Relaxed structures from a DFT study of these cases:
- a regular As-As bond with added 2 F near the interface of Al2O3 on As-terminated In0.5Ga0.5As(001)
- a regular As-As bond near the interface of Al2O3 on As-terminated In0.5Ga0.5As(001)

They can include metastable forms and reference structures, such as a clean host or a free molecule. Learned potentials proposed many of the starting structures, and made any amorphous part.

A periodic cell (Al58As56F2Ga24H4In24O81, charge -1, net moment 1 μB), relaxed in r2SCAN:
249
Lattice="11.849 0 0 0 11.7451 0 -0.5169 -0.4714 31.2563" pbc="T T T"
As 0.96 0.798 0.405
As 8.148 1.933 0.367
As 10.567 4.729 0.375
As 0.654 6.332 0.458
As 3.363 9.348 0.617
As 10.992 10.824 0.575
H 5.921 5.701 0.711
As 7.009 6.76 0.774
In 5.756 2.817 1.425
Ga 8.84 0.056 1.741
Ga 2.748 5.494 1.691
In -0.018 8.54 1.73
In 11.631 2.804 1.79
In 5.587 8.732 1.76
Ga 2.675 11.349 1.819
Ga 8.87 5.626 1.934
As 4.168 1.27 2.99
As 7.437 10.14 3.051
As 7.327 4.119 3.206
As 4.1 7.039 3.223
As 1.485 4.105 3.299
As 10.081 7.28 3.282
As 10.151 1.329 3.388
As 1.393 9.977 3.43
In 5.78 11.588 4.531
In 11.693 5.686 4.645
Ga 2.877 2.655 4.663
Ga 8.67 2.727 4.749
In 5.746 5.616 4.673
Ga 8.675 8.681 4.691
Ga 2.826 8.518 4.763
In 11.676 11.512 4.821
As 10.066 4.246 6.145
As 7.318 7.164 6.124
As 4.222 10.094 6.1
As 7.308 1.237 6.17
As 1.497 1.251 6.181
As 4.177 4.141 6.174
As 1.412 7.1 6.205
As 10.027 10.07 6.231
In 11.697 2.756 7.579
Ga 2.786 5.619 7.608
Ga 8.701 5.721 7.6
In 5.762 8.633 7.629
Ga 2.849 11.519 7.621
Ga 8.681 11.551 7.647
In 5.76 2.714 7.674
In 11.664 8.589 7.662
As 4.142 7.121 9.047
As 4.169 1.24 9.143
As 10.083 1.287 9.051
As 1.42 4.204 9.099
As 7.35 4.247 9.091
As 10.044 7.146 9.132
As 1.448 10.077 9.089
As 7.343 10.097 9.13
Ga 8.74 2.771 10.511
Ga 2.79 8.564 10.534
In -0.165 11.572 10.53
Ga 2.789 2.742 10.553
In 11.638 5.646 10.568
In 5.713 5.689 10.566
Ga 8.704 8.65 10.597
In 5.78 11.554 10.637
As 1.39 1.332 12.01
As 7.39 1.369 12.028
As 1.381 7.126 12.008
As 7.303 7.173 12.027
As 4.185 9.996 12.005
As 10.1 10.134 12.042
As 4.137 4.197 12.059
As 10.08 4.153 12.062
Ga 2.801 11.541 13.313
Ga 8.664 5.663 13.413
Ga 8.785 -0.051 13.487
Ga 2.686 5.627 13.486
In -0.172 8.621 13.505
In -0.162 2.743 13.62
In 5.808 2.805 13.561
In 5.758 8.599 13.615
As 4.145 1.212 14.79
As 1.428 10.219 14.827
As 4.009 7.073 14.942
As 9.976 7.112 14.864
As 7.425 10.247 14.889
As 1.394 4.213 15.146
As 7.323 4.385 15.067
As 10.128 1.307 15.171
Ga 2.857 8.829 16.268
Ga 8.791 8.753 16.311
In 5.639 -0.224 16.375
Ga 2.791 2.489 16.417
Ga 8.698 2.905 16.489
In 11.527 5.76 16.479
In 5.529 5.697 16.59
In -0.08 11.484 16.636
As 0.76 7.946 17.503
As 6.585 7.965 17.506
H 8.416 0.312 17.767
As 2.127 0.559 17.807
As 7.31 1.35 17.794
As 4.566 3.493 17.757
As 10.646 9.432 17.931
As 4.659 9.582 17.852
As 9.971 4.512 18.238
H 1.079 7.649 18.955
Al 3.011 3.975 19.427
O 9.618 -0.223 19.733
O 1.409 4.688 19.715
Al -0.163 3.768 19.836
O 6.88 5.93 19.811
Al 6.926 7.883 19.902
O 0.002 1.98 19.962
Al 8.632 5.744 19.978
Al 1.575 1.074 20.099
Al 7.461 1.776 20.228
O 6.942 9.66 20.176
O 4.549 0.39 20.32
O 8.779 7.525 20.381
Al 10.404 1.073 20.501
O 9.134 2.358 20.52
O 3.824 5.21 20.518
Al 8.344 10.702 20.522
O 2.752 2.525 20.636
O 6.1 2.841 20.71
Al 5.649 10.865 20.67
Al 4.507 2.004 20.766
Al 5.477 5.788 20.862
O 7.146 0.197 20.99
Al 2.137 5.895 21.003
O 5.468 7.557 21.08
O 1.151 -0.097 21.307
O 2.66 7.563 21.412
O 11.129 3.923 21.54
O 0.398 6.447 21.532
O 8.725 4.999 21.607
Al 9.845 8.281 21.657
O -0.307 8.923 21.861
O 9.13 9.907 21.888
Al 9.327 3.363 22.006
Al 4.171 8.346 22.035
O 4.741 10.074 22.037
O 10.506 0.753 22.272
O 1.98 4.807 22.448
O 6.223 5.179 22.39
Al 1.093 7.878 22.393
Al 0.638 10.432 22.401
O 4.417 2.706 22.493
Al 6.176 3.386 22.477
O 7.782 2.585 22.641
Al 0.175 5.048 22.565
Al 2.716 3.254 22.726
Al 7.899 5.934 22.94
O 9.256 7.213 22.972
O 1.917 9.421 23.064
Al 11.413 1.871 23.319
O 1.234 2.474 23.259
Al 9.71 10.878 23.253
O 10.101 3.024 23.637
Al 4.782 11.018 23.61
O 4.136 7.748 23.741
O 5.876 0.795 23.787
O 11.393 10.759 23.847
O 8.458 0.09 24.028
O 3.527 0.568 24.119
Al 7.449 1.551 24.053
O 1.289 7.247 24.053
O 11.414 5.221 24.224
O 7.084 7.106 24.231
O 6.131 3.203 24.329
O 8.313 4.881 24.382
O 6.111 10.045 24.391
Al 4.625 2.003 24.461
O 9.016 9.502 24.532
O 3.216 3.367 24.581
Al 8.787 7.774 24.609
Al 2.591 8.56 24.563
Al 5.406 7.199 24.842
Al 9.974 4.324 24.862
O 3.747 10.015 24.869
O -0.009 1.441 24.986
Al 7.679 10.522 24.981
Al 1.508 2.474 25.157
Al 6.739 4.627 25.222
O 5.172 5.485 25.342
Al 0.889 5.954 25.277
Al -0.147 -0.23 25.417
Al 2.997 -0.234 25.675
Al 3.632 4.629 25.829
O 7.827 1.691 25.858
O 2.573 5.972 25.895
O 9.578 6.995 25.903
Al 5.289 9.892 26.03
O 1.341 10.837 25.998
O 0.911 3.867 26.073
O 2.439 1.395 26.234
O 4.89 2.151 26.297
O 2.228 8.508 26.305
O 9.881 3.457 26.389
O 5.352 8.125 26.363
O 10.296 0.105 26.479
Al 9.458 1.706 26.635
O 7.055 10.358 26.61
O 0.354 6.738 26.764
Al 6.522 2.401 26.864
O 6.942 4.126 26.864
O 4.383 11.2 26.895
Al 10.68 7.572 27.104
O 11.143 9.301 27.13
Al 1.115 9.591 27.324
O 3.144 3.859 27.426
Al 2.153 7.037 27.428
Al 3.421 2.074 27.562
Al 1.16 3.749 27.858
Al 10.538 10.805 27.946
Al 5.233 7.634 28.121
Al 9.716 3.801 28.226
O 3.807 6.6 28.241
O 8.415 8.562 28.287
Al 7.636 10.082 28.266
O 9.294 2.047 28.375
O 6.775 2.006 28.514
O 1.677 2.088 28.543
O 0.35 11.105 28.451
O -0.46 4.169 28.594
Al 6.823 4.88 28.581
O 8.618 5.122 28.604
O 1.647 5.446 28.644
O 6.614 6.649 28.633
O 1.742 8.502 28.642
Al 4.716 -0.405 28.675
O 10.499 6.903 28.73
O 8.985 11.203 28.675
O 5.152 4.221 28.789
O 4.672 9.2 28.789
O 4.388 1.437 28.93
Al 3.522 4.961 28.965
Al 8.606 6.97 29.023
O 6.488 11.197 29.065
O 2.916 11.097 29.203
Al 1.456 0.462 29.305
Al 7.926 0.86 29.264
Al -0.063 5.793 29.287
Al 3.041 9.315 29.562
Al 5.544 2.686 29.682
F 6.97 3.885 30.165
H 10.173 10.014 30.394
F 8.67 7.202 30.699
As 3.199 3.588 31.184

A periodic cell (Al58As56F2Ga24H4In24O81, charge -1, net moment 1 μB), relaxed in r2SCAN:
249
Lattice="11.849 0 0 0 11.7451 0 -0.5169 -0.4714 31.2563" pbc="T T T"
As 4.277 4.625 0.127
As 8.024 7.305 0.23
As 8.245 1.868 0.292
H 5.395 5.639 0.309
As 1.048 0.741 0.419
As 10.745 4.723 0.417
As 0.787 6.364 0.501
As 3.583 9.302 0.563
As 11.07 10.811 0.601
In 5.952 8.589 1.42
In 6.011 2.726 1.525
Ga 8.92 0.031 1.737
In 11.755 2.765 1.801
Ga 9.024 5.742 1.838
In 0.096 8.558 1.79
Ga 2.849 11.296 1.761
Ga 2.794 5.613 1.875
As 4.278 1.264 2.97
As 7.539 10.088 3.006
As 7.481 4.255 3.14
As 4.331 7.147 3.138
As 1.589 4.074 3.327
As 10.22 7.286 3.328
As 10.227 1.337 3.368
As 1.551 10.009 3.412
In 5.905 11.561 4.491
In 5.85 5.661 4.648
Ga 3.016 2.655 4.677
Ga 8.789 2.809 4.697
In -0.028 5.685 4.675
Ga 3.016 8.56 4.716
Ga 8.789 8.7 4.687
In -0.059 11.536 4.787
As 7.422 1.277 6.093
As 10.176 4.264 6.15
As 7.428 7.184 6.113
As 4.349 10.126 6.099
As 1.604 1.262 6.166
As 4.307 4.164 6.153
As 1.576 7.135 6.153
As 10.148 10.093 6.204
In 5.875 2.715 7.645
In -0.047 2.761 7.575
Ga 2.901 5.641 7.585
Ga 8.798 5.74 7.594
In -0.059 8.597 7.62
In 5.873 8.645 7.625
Ga 2.95 11.534 7.613
Ga 8.787 11.589 7.599
As 10.173 1.302 9.031
As 4.242 7.138 9.032
As 4.264 1.264 9.117
As 1.521 4.229 9.07
As 7.442 4.259 9.069
As 10.151 7.171 9.097
As 1.542 10.091 9.068
As 7.448 10.134 9.093
Ga 2.875 2.76 10.533
Ga 8.823 2.783 10.495
In -0.128 5.654 10.543
Ga 2.875 8.574 10.517
In -0.083 11.579 10.512
In 5.797 5.691 10.554
Ga 8.796 8.672 10.564
In 5.868 11.566 10.612
As 1.461 1.354 11.983
As 7.462 1.385 12.007
As 4.211 4.209 12.044
As 10.155 4.169 12.036
As 1.458 7.135 11.978
As 7.387 7.188 11.991
As 4.263 10.015 11.974
As 10.173 10.15 12.02
Ga 2.867 -0.191 13.285
Ga 8.726 5.668 13.395
Ga 8.845 -0.042 13.471
Ga 2.744 5.633 13.47
In -0.109 8.619 13.472
In -0.104 2.754 13.605
In 5.873 2.809 13.552
In 5.825 8.603 13.58
As 4.198 1.222 14.77
As 10.029 7.13 14.834
As 1.482 10.223 14.781
As 4.064 7.095 14.905
As 7.478 10.248 14.861
As 10.169 1.325 15.15
As 1.439 4.229 15.131
As 7.379 4.393 15.05
Ga 2.903 8.845 16.238
In 5.685 -0.232 16.343
Ga 8.831 8.755 16.296
Ga 2.832 2.487 16.404
Ga 8.74 2.915 16.504
In 11.559 5.779 16.465
In 5.563 5.708 16.559
In -0.041 11.486 16.582
As 0.795 7.971 17.479
As 6.63 7.963 17.501
As 4.572 3.546 17.737
H 8.441 0.303 17.805
As 2.155 0.531 17.761
As 7.324 1.336 17.774
As 4.701 9.583 17.827
As 10.674 9.454 17.903
As 9.969 4.552 18.207
H 1.122 7.684 18.932
Al 2.992 3.997 19.41
O 1.399 4.747 19.71
O -0.049 2.065 19.799
Al -0.178 3.846 19.838
O 6.84 5.89 19.804
O 9.673 -0.261 19.91
Al 6.922 7.851 19.91
Al 1.48 1.117 20
Al 8.585 5.64 19.99
Al 7.394 1.766 20.207
O 6.946 9.633 20.211
O 4.519 0.342 20.359
O 9.025 2.429 20.393
O 8.756 7.432 20.387
Al 10.371 1.195 20.457
O 2.712 2.496 20.484
O 3.786 5.219 20.525
Al 8.344 10.684 20.613
O 6.015 2.776 20.742
Al 5.646 10.842 20.704
Al 4.407 1.954 20.807
Al 5.442 5.758 20.858
O 7.131 0.183 21.003
Al 2.108 5.916 21.016
O 5.456 7.529 21.094
O 0.927 -0.022 21.21
O 2.632 7.593 21.424
O 11.152 3.965 21.55
O 8.683 4.884 21.607
O 0.366 6.485 21.563
Al 9.805 8.159 21.656
O 11.454 8.921 21.847
Al 9.361 3.207 22.047
Al 4.167 8.33 22.047
O 9.024 9.752 21.968
O 4.738 10.051 22.076
O 10.4 1.366 22.206
Al 0.506 10.482 22.311
O 6.173 5.121 22.374
Al 1.059 7.947 22.369
O 4.301 2.703 22.5
Al 6.141 3.318 22.49
O 1.958 4.867 22.486
Al 0.135 5.095 22.619
O 7.763 2.498 22.674
Al 2.682 3.349 22.889
Al 7.835 5.836 22.892
O 9.202 7.118 23.001
O 1.819 9.533 23.013
Al 11.343 2.129 23.416
O 1.207 2.547 23.369
Al 9.538 10.442 23.477
Al 4.721 11.015 23.644
O 5.818 0.78 23.747
O 11.222 10.852 23.732
O 10.07 3.299 23.764
O 4.053 7.778 23.76
Al 7.452 1.374 23.999
O 8.369 -0.149 24.056
O 1.205 7.412 24.069
O 3.471 0.587 24.15
O 6.976 7.09 24.24
O 6.015 3.21 24.311
O 11.44 5.343 24.292
O 8.181 4.924 24.409
Al 4.587 2.002 24.476
O 6.007 10.046 24.489
Al 2.504 8.658 24.552
O 3.176 3.384 24.662
Al 8.695 7.522 24.682
O 8.924 9.273 24.718
Al 5.311 7.212 24.874
O 3.652 10.035 24.887
O -0.128 1.489 25.028
Al 9.893 4.61 25.019
Al 7.579 10.361 25.123
Al 6.603 4.63 25.189
Al -0.25 -0.201 25.337
Al 1.434 2.47 25.251
Al 0.759 6.226 25.33
O 5.045 5.499 25.35
Al 2.914 -0.213 25.685
O 7.815 1.635 25.78
Al 3.505 4.688 25.85
O 9.61 6.659 25.889
O 1.227 10.831 25.907
O 2.418 6.008 25.956
Al 5.156 9.861 26.119
O 0.829 3.78 26.197
O 2.361 1.38 26.312
O 4.859 2.094 26.305
O 2.152 8.53 26.312
O 10.177 0.05 26.395
O 9.809 3.507 26.431
O 5.263 8.1 26.398
Al 9.462 1.728 26.539
O 6.973 10.153 26.721
Al 6.511 2.346 26.789
O 6.874 4.072 26.797
O 0.218 6.83 26.901
O 4.315 11.267 26.87
O 11.047 9.291 27.114
Al 10.4 7.594 27.287
Al 0.992 9.583 27.27
O 3.121 3.871 27.433
Al 2.078 7.095 27.495
Al 3.428 2.074 27.58
Al 1.132 3.725 27.919
Al 10.457 10.809 27.886
O 8.705 8.307 28.013
Al 5.271 7.725 28.21
O 9.324 1.904 28.311
Al 9.718 3.685 28.258
O 3.785 6.675 28.305
O 6.604 6.489 28.426
Al 7.597 9.81 28.354
O 0.26 11.166 28.382
O 6.81 2.027 28.46
Al 6.776 4.742 28.5
O 4.412 9.322 28.594
O 1.707 2.134 28.663
O 11.372 4.099 28.68
O 8.561 4.946 28.652
O 1.634 5.419 28.696
O 1.599 8.547 28.654
O 8.922 11 28.708
Al 4.66 11.3 28.656
O 5.104 4.151 28.771
Al 3.521 5.007 28.897
O 10.39 6.76 28.91
O 4.383 1.43 28.965
Al 8.459 6.78 28.981
O 6.451 11.229 28.985
Al 7.841 0.715 29.165
O 2.817 11.163 29.206
Al 1.374 0.478 29.274
Al -0.087 5.728 29.343
F 6.589 8.706 29.264
Al 2.904 9.383 29.517
Al 5.569 2.624 29.641
F 6.873 3.824 30.216
H 10.284 10.006 30.414

A periodic cell (Al58As56F2Ga24H4In24O81), relaxed in r2SCAN:
249
Lattice="11.849 0 0 0 11.7451 0 -0.5169 -0.4714 31.2563" pbc="T T T"
As 4.282 4.625 0.131
As 8.217 1.842 0.284
H 5.398 5.643 0.315
As 8.143 7.395 0.262
As 1.049 0.747 0.43
As 10.744 4.718 0.412
As 0.78 6.376 0.475
As 3.761 9.452 0.617
As 11.064 10.824 0.616
In 6.084 8.574 1.417
In 6.002 2.743 1.51
Ga 8.931 0.043 1.746
In 11.755 2.775 1.814
Ga 2.77 5.608 1.845
Ga 9.017 5.745 1.813
In 0.042 8.547 1.782
Ga 2.836 11.357 1.816
As 4.287 1.298 2.998
As 7.563 10.118 3.049
As 7.481 4.268 3.127
As 4.291 7.179 3.089
As 1.588 4.087 3.334
As 10.212 7.275 3.346
As 10.216 1.36 3.377
As 1.53 9.998 3.395
In 5.892 11.573 4.51
In 5.849 5.691 4.613
Ga 3.012 2.675 4.691
Ga 8.783 2.831 4.707
In -0.03 5.683 4.688
Ga 3.008 8.579 4.711
Ga 8.794 8.703 4.706
In -0.063 11.547 4.777
As 7.417 1.295 6.097
As 4.304 4.203 6.138
As 7.414 7.194 6.109
As 4.338 10.134 6.101
As 1.597 1.271 6.162
As 10.171 4.271 6.163
As 1.572 7.154 6.151
As 10.153 10.105 6.209
In 5.871 2.74 7.641
In -0.054 2.761 7.581
Ga 2.899 5.656 7.586
Ga 8.787 5.75 7.596
In -0.06 8.607 7.627
In 5.863 8.654 7.629
Ga 2.939 11.543 7.614
Ga 8.781 11.6 7.599
As 10.164 1.308 9.033
As 4.232 7.152 9.033
As 4.254 1.285 9.103
As 1.513 4.243 9.06
As 7.434 4.275 9.07
As 10.142 7.184 9.091
As 1.534 10.106 9.069
As 7.442 10.146 9.087
In -0.092 -0.16 10.517
Ga 2.867 2.774 10.529
Ga 8.812 2.789 10.494
In -0.137 5.665 10.538
Ga 2.863 8.583 10.518
In 5.786 5.702 10.558
Ga 8.79 8.684 10.562
In 5.862 11.583 10.603
As 1.451 1.368 11.975
As 7.452 1.396 12.002
As 4.201 4.216 12.039
As 10.147 4.18 12.026
As 1.444 7.146 11.972
As 7.382 7.202 11.986
As 4.253 10.031 11.961
As 10.163 10.159 12.017
Ga 2.859 -0.178 13.276
Ga 8.717 5.673 13.391
Ga 8.836 -0.034 13.468
Ga 2.732 5.641 13.462
In -0.122 8.626 13.474
In -0.115 2.764 13.601
In 5.864 2.818 13.553
In 5.817 8.616 13.575
As 4.189 1.229 14.763
As 10.017 7.136 14.83
As 1.474 10.235 14.768
As 4.054 7.103 14.889
As 7.466 10.263 14.856
As 7.372 4.4 15.045
As 10.158 1.334 15.142
As 1.428 4.24 15.121
Ga 2.897 8.854 16.226
In 5.671 -0.221 16.347
Ga 8.812 8.761 16.288
Ga 2.821 2.497 16.393
Ga 8.731 2.922 16.506
In 11.548 5.783 16.465
In 5.552 5.718 16.55
In -0.051 11.494 16.574
As 0.789 7.978 17.462
As 6.622 7.966 17.497
As 2.152 0.535 17.745
As 4.564 3.553 17.72
H 8.432 0.306 17.798
As 7.317 1.342 17.773
As 4.69 9.584 17.817
As 10.664 9.462 17.887
As 9.97 4.546 18.204
H 1.121 7.702 18.915
Al 2.994 3.993 19.411
O 1.4 4.742 19.712
O -0.047 2.056 19.795
Al -0.173 3.837 19.839
O 6.838 5.889 19.8
O 9.672 -0.267 19.899
Al 6.921 7.848 19.91
Al 1.483 1.109 19.995
Al 8.582 5.637 19.987
Al 7.393 1.764 20.211
O 6.944 9.63 20.206
O 4.521 0.331 20.356
O 9.027 2.424 20.389
O 8.757 7.428 20.382
Al 10.371 1.188 20.453
O 2.718 2.486 20.471
O 3.788 5.211 20.527
Al 8.345 10.678 20.608
O 6.009 2.769 20.742
Al 5.649 10.837 20.712
Al 4.405 1.94 20.815
Al 5.442 5.754 20.859
O 7.135 0.178 21.005
Al 2.109 5.907 21.022
O 5.456 7.525 21.096
O 0.938 -0.034 21.203
O 2.633 7.582 21.434
O 11.153 3.956 21.549
O 8.684 4.878 21.602
O 0.367 6.476 21.572
Al 9.807 8.151 21.654
O 11.458 8.913 21.849
Al 9.363 3.202 22.043
O 9.028 9.745 21.961
Al 4.167 8.322 22.055
O 4.739 10.044 22.081
O 10.402 1.353 22.202
Al 0.515 10.473 22.307
O 6.174 5.116 22.374
Al 1.059 7.936 22.38
O 4.296 2.69 22.505
Al 6.138 3.313 22.491
O 1.957 4.854 22.491
Al 0.135 5.084 22.622
O 7.762 2.494 22.669
Al 2.681 3.34 22.9
Al 7.837 5.827 22.89
O 9.199 7.111 22.999
O 1.823 9.523 23.02
Al 11.344 2.115 23.414
O 1.21 2.529 23.375
Al 9.546 10.432 23.47
Al 4.724 11.008 23.645
O 5.823 0.774 23.744
O 11.229 10.845 23.728
O 10.072 3.288 23.76
O 4.054 7.77 23.77
O 8.377 -0.159 24.049
Al 7.461 1.361 23.988
O 1.201 7.408 24.086
O 3.477 0.576 24.159
O 6.012 3.208 24.313
O 11.445 5.329 24.298
O 6.977 7.078 24.255
O 8.185 4.915 24.406
Al 4.592 1.992 24.475
O 6.013 10.04 24.487
Al 2.505 8.651 24.562
O 3.177 3.371 24.67
Al 8.698 7.514 24.681
O 8.932 9.264 24.715
Al 5.312 7.208 24.886
O 3.658 10.025 24.893
O -0.135 1.48 25.034
Al 9.895 4.598 25.014
Al 7.588 10.354 25.118
Al 6.605 4.631 25.187
Al -0.245 -0.214 25.333
Al 1.434 2.455 25.256
Al 0.757 6.215 25.341
O 5.044 5.495 25.36
Al 2.916 -0.228 25.691
O 7.827 1.629 25.768
Al 3.506 4.678 25.851
O 9.618 6.653 25.887
O 1.228 10.817 25.914
O 2.417 5.996 25.964
Al 5.166 9.858 26.113
O 0.833 3.764 26.205
O 2.361 1.365 26.32
O 4.866 2.071 26.305
O 2.157 8.519 26.33
O 10.182 0.033 26.395
O 9.813 3.499 26.429
O 5.265 8.1 26.414
Al 9.476 1.717 26.526
O 6.981 10.155 26.718
Al 6.522 2.34 26.771
O 6.876 4.067 26.795
O 0.221 6.808 26.926
O 4.307 11.239 26.891
O 11.054 9.277 27.121
Al 10.395 7.586 27.285
Al 0.995 9.569 27.28
O 3.131 3.855 27.434
Al 2.088 7.08 27.501
Al 3.44 2.057 27.576
Al 1.136 3.705 27.925
Al 10.464 10.798 27.884
O 8.703 8.296 28.004
Al 5.276 7.716 28.222
O 9.329 1.889 28.305
Al 9.72 3.674 28.251
O 3.79 6.663 28.315
Al 7.604 9.798 28.348
O 6.817 2.012 28.443
O 6.608 6.478 28.442
O 0.265 11.149 28.396
Al 6.781 4.732 28.5
O 4.411 9.301 28.642
O 1.712 2.121 28.673
O 11.373 4.09 28.679
O 8.562 4.931 28.66
O 1.646 5.399 28.701
O 1.597 8.527 28.677
O 8.932 10.986 28.711
Al 4.666 11.28 28.672
O 5.111 4.138 28.777
Al 3.529 4.99 28.891
O 10.381 6.754 28.909
O 4.386 1.413 28.97
Al 8.459 6.772 28.98
O 6.459 11.218 28.988
Al 7.854 0.705 29.142
O 2.817 11.145 29.24
Al 1.379 0.468 29.279
Al -0.082 5.732 29.301
F 6.598 8.697 29.262
Al 2.893 9.367 29.53
Al 5.581 2.604 29.622
F 6.875 3.791 30.221
H 10.256 10.047 30.429
